First-principles data

With ωB97M-V//PBE0-D3(BJ), we obtain for the gas-phase reaction NiF2 + H2 → NiHF + HF (remark: not checked against measurements) a reaction enthalpy at 298 K of 84.7 kJ mol⁻¹, a ΔG_rxn at 298 K and 1 bar of 74 kJ mol⁻¹, a ΔG_rxn at 500 K and 1 bar of 67 kJ mol⁻¹ and a ΔG_rxn at 700 K and 1 bar of 60 kJ mol⁻¹.

Calculations on the gas-phase reaction TaCl5 + HF → TaFCl4 + HCl with r2SCAN-D4//PBE0-D3(BJ) yield a reaction enthalpy at 298 K of -36.2 kJ mol⁻¹.

With CCSD(T)//ωB97X-D3(BJ), we obtain for the vapor-phase conversion of Nb(CH3)3Cl2 and AlCl3 into Nb(CH3)2Cl3 and Al(CH3)Cl2 by exchange of ligands (remark: not checked against measurements) an enthalpy of reaction at 298 K of -10.6 kJ mol⁻¹.

Calculations on the gas-phase reaction Pt(MeCp)(CH3)3 → Pt(MeCp)(CH3)2 + CH3 with rev-vdW-DF2//PBE0-D3(BJ) (remark: not checked against measurements) yield a reaction enthalpy at 298 K of 218.2 kJ mol⁻¹.

Calculations on the gas-phase reaction Ti(NMe2)3(NEt2) → Ti(NHEt)(NMe2)3 + C2H4 with ωB97M(2)//PBE0-D3(BJ) (remark: not checked against measurements) yield a reaction enthalpy at 298 K of 82.4 kJ mol⁻¹.

With PBE0-D3(BJ), we obtain for the gas-phase reaction Pb(OtBu)4 → Pb(OH)(OtBu)3 + Me2C=CH2 (remark: not checked against measurements) a reaction enthalpy at 298 K of 76.4 kJ mol⁻¹ and a molar reaction entropy Δ_rS_m at 298 K and 1 bar of 214 J/(mol K).

Calculations on the gas-phase reaction HfCl4 + Si(OOH)(OSiH3)3 → Hf(OOSi(OSiH3)3)Cl3 + HCl (second reactant: a molecular model of a hydroperoxide; surface modeled: silica) with ωB97M-V//ωB97X-D3(BJ) (remark: not checked against measurements; the new group bends back onto the metal, which a surface may not allow) yield an enthalpy of reaction at 298 K of -37.7 kJ mol⁻¹, a reaction Gibbs energy Δ_rG at 100 °C and 1 bar of -12.7 kJ mol⁻¹, a reaction Gibbs energy Δ_rG at 200 °C and 1 bar of -6.6 kJ mol⁻¹, a reaction Gibbs energy Δ_rG at 300 °C and 1 bar of -0.8 kJ mol⁻¹ and a reaction Gibbs energy Δ_rG at 400 °C and 1 bar of 4.8 kJ mol⁻¹.

With ωB97M-V//PBE0-D3(BJ), we obtain for the gas-phase reaction Al(CH2CHCH2)(CH3)2 → AlH(CH3)2 + CH2CCH2 (remark: this method missed its lab check) a reaction enthalpy at 298 K of 171.3 kJ mol⁻¹.

Calculations on the gas-phase ligand exchange Ni(CH2CHCH2)Cp + SiH2Cl2 → NiCpCl + SiH2ClCH2CHCH2 with PW6B95-D3(BJ)//ωB97X-D3(BJ) (remark: not checked against measurements) yield an enthalpy of reaction at 298 K of 10.7 kJ mol⁻¹.

With PW6B95-D3(BJ)//ωB97X-D3(BJ), we obtain for gas-phase abstraction from SiH3N(CH3)2 by CH3 to form SiH2N(CH3)2 and CH4 an enthalpy of reaction at 298 K of -75.0 kJ mol⁻¹.

With CCSD(T)//PBE0-D3(BJ), we obtain for the gas-phase reaction Se(OEt)2 + H2O → Se(OH)(OEt) + EtOH (remark: not checked against measurements) a reaction enthalpy at 298 K of 19.5 kJ mol⁻¹.

With CCSD(T)//ωB97X-D3(BJ), we obtain for gas-phase SiH4 activation by Ru(CH2CHCHCH2)(CO)2 through oxidative addition to yield RuH(CH2CHCHCH2)(SiH3)(CO)2 (remark: the same calculation in ωB97M-V missed its lab check on transition metals' reaction enthalpies; the bond is only partly broken in the product) an enthalpy of reaction at 298 K of -113.7 kJ mol⁻¹.

With ωB97M-V//PBE0-D3(BJ), we obtain for the gas-phase reaction TaMe5 + H2S → TaMe4(SH) + CH4 (remark: not checked against measurements) a reaction enthalpy at 298 K of -124.3 kJ mol⁻¹, a ΔG_rxn at 298 K and 1 bar of -125 kJ mol⁻¹, a ΔG_rxn at 500 K and 1 bar of -125 kJ mol⁻¹ and a ΔG_rxn at 700 K and 1 bar of -125 kJ mol⁻¹.

Calculations on the gas-phase reaction Al(dmap)Cl2 → Al(CH3NCH2CH(CH3)O)Cl2 + CH3 (dmap: 1-dimethylamino-2-propoxide) with r2SCAN+rVV10//PBE0-D3(BJ) (remark: not checked against measurements) yield a reaction enthalpy at 298 K of 289.2 kJ mol⁻¹.

With PBE0-D3(BJ), we obtain for the gas-phase reaction WOI2 → WI2 + O (remark: not checked against measurements) a reaction enthalpy at 298 K of 712.7 kJ mol⁻¹ and a ΔrS at 298 K, 1 bar of 139 J/(mol K).

With ωB97M-V//PBE0-D3(BJ), we obtain for the gas-phase reaction Mo(O)Et4 → Mo(O)HEt3 + C2H4 (remark: not checked against measurements) a reaction enthalpy at 298 K of 64.5 kJ mol⁻¹, a ΔG_rxn at 298 K and 1 bar of 18 kJ mol⁻¹, a ΔG_rxn at 500 K and 1 bar of -14 kJ mol⁻¹ and a ΔG_rxn at 700 K and 1 bar of -45 kJ mol⁻¹.

With RPBE//PBE0-D3(BJ), we obtain for the gas-phase reaction WO2 → WO + O (remark: not checked against measurements; spin-orbit coupling is treated only roughly; a ground state's spin is unsure) a reaction enthalpy at 298 K of 687.3 kJ mol⁻¹.

Calculations on the gas-phase reaction Mo(N(CH3)2)4 → Mo(CH3NCH2)(N(CH3)2)2 + HN(CH3)2 with PBE0-D3(BJ) (remark: not checked against measurements) yield a reaction enthalpy at 298 K of 144.8 kJ mol⁻¹ and a ΔrS at 298 K, 1 bar of 210 J/(mol K).

With PW6B95-D3(BJ)//ωB97X-D3(BJ), we obtain for the gas-phase oxidative addition RhCp(CO) + CH3OH → RhH(CH3O)Cp(CO) (remark: the same calculation in ωB97M-V missed its lab check on transition metals' reaction enthalpies) an enthalpy of reaction at 298 K of -40.1 kJ mol⁻¹.

Calculations on the gas-phase reaction RuF5 → RuF4 + F with PBE0-D3(BJ) (remark: not checked against measurements) yield a reaction enthalpy at 298 K of 248.7 kJ mol⁻¹ and a ΔrS at 298 K, 1 bar of 142 J/(mol K).

Calculations on the gas-phase reaction CHCCHCHCHO → CHCCHCHCO + H with RPBE//PBE0-D3(BJ) yield a reaction enthalpy at 298 K of 311.3 kJ mol⁻¹.

Calculations on Si(CH3)4 + SiH2 → CH3SiH2Si(CH3)2CH3 (insertion, gas phase) with PBE0-D3(BJ)//ωB97X-D3(BJ) yield an enthalpy of reaction at 298 K of -236.1 kJ mol⁻¹.

With r2SCAN+rVV10//PBE0-D3(BJ), we obtain for the gas-phase reaction Al(CH3CH(CH2)CH3)2(N(CH3)2) → Al(CH3CH(CH2)CH3)(CH3CHCH2)(N(CH3)2) + CH3 (remark: not checked against measurements) a reaction enthalpy at 298 K of 295.7 kJ mol⁻¹.

With ωB97M(2)//PBE0-D3(BJ), we obtain for the gas-phase reaction GaBr3 + H2S → GaBr2(SH) + HBr (remark: not checked against measurements) a reaction enthalpy at 298 K of 29.2 kJ mol⁻¹.

Calculations on the gas-phase proton-transfer reaction Al(CH3)3 + HI → Al(CH3)2I + CH4 with PW6B95-D3(BJ)//ωB97X-D3(BJ) yield an enthalpy of reaction at 298 K of -165.1 kJ mol⁻¹.

Calculations on the gas-phase reaction Bi(OtBu)3 + HF → BiF(OtBu)2 + tBuOH with ωB97M-V//PBE0-D3(BJ) (remark: not checked against measurements) yield a reaction enthalpy at 298 K of -43.1 kJ mol⁻¹, a ΔG_rxn at 298 K and 1 bar of -56 kJ mol⁻¹, a ΔG_rxn at 500 K and 1 bar of -67 kJ mol⁻¹ and a ΔG_rxn at 700 K and 1 bar of -78 kJ mol⁻¹.

Calculations on the gas-phase reaction Ti(NMe2)3(OEt) → TiH(NMe2)3 + MeCHO with ωB97M-V//PBE0-D3(BJ) (remark: not checked against measurements) yield a reaction enthalpy at 298 K of 217.8 kJ mol⁻¹, a ΔG_rxn at 298 K and 1 bar of 170 kJ mol⁻¹, a ΔG_rxn at 500 K and 1 bar of 134 kJ mol⁻¹ and a ΔG_rxn at 700 K and 1 bar of 97 kJ mol⁻¹.

With r2SCAN-D4//ωB97X-D3(BJ), we obtain for the reaction of CuCl with SiH2Cl2 to form Cu(SiHCl2) and HCl in the gas phase (remark: not checked against measurements) an enthalpy of reaction at 298 K of 44.7 kJ mol⁻¹.

With CCSD(T)//ωB97X-D3(BJ), we obtain for the gas-phase proton-transfer reaction TiBr4 + N2H4 → Ti(NH2NH)Br3 + HBr (remark: the same calculation in ωB97M-V missed its lab check on transition metals' reaction enthalpies) an enthalpy of reaction at 298 K of -0.4 kJ mol⁻¹.

Calculations on the gas-phase reaction WF6 + H2O → WF5(OH) + HF with ωB97M(2)//PBE0-D3(BJ) (remark: not checked against measurements) yield a reaction enthalpy at 298 K of 17.9 kJ mol⁻¹.

With PW6B95-D3(BJ)//ωB97X-D3(BJ), we obtain for MoCl4 + CH3CH(CH3)OH → Mo(CH3CH(CH3)O)Cl3 + HCl (protonolysis, gas phase) (remark: the same calculation in ωB97M-V missed its lab check on transition metals' reaction enthalpies) an enthalpy of reaction at 298 K of 5.3 kJ mol⁻¹.

Calculations on the gas-phase reaction Zn(C2H5)(dmap) → Zn(dmap) + C2H5 (dmap: 1-dimethylamino-2-propoxide) with r2SCAN-D4//PBE0-D3(BJ) (remark: not checked against measurements) yield a reaction enthalpy at 298 K of 263.1 kJ mol⁻¹.